{"compound": "C₆H₈N₂O", "space_group": "P2₁/c, no. 14", "method": "r2SCAN+rVV10", "electron band mass [m_0]": 3.80}
{"compound": "Tl₂HgGeSe₄", "space_group": "I4̄2m, no. 121", "method": "r2SCAN+rVV10", "electron band mass [m_0]": 0.27}
{"compound": "C10H8O4", "space_group": "P-1", "method": "r2SCAN+rVV10", "electron band mass [m_0]": 10.00}
{"compound": "K₂GeSe₃", "space_group": "P1̄, no. 2", "method": "r2SCAN+rVV10", "electron band mass [m_0]": 1.30}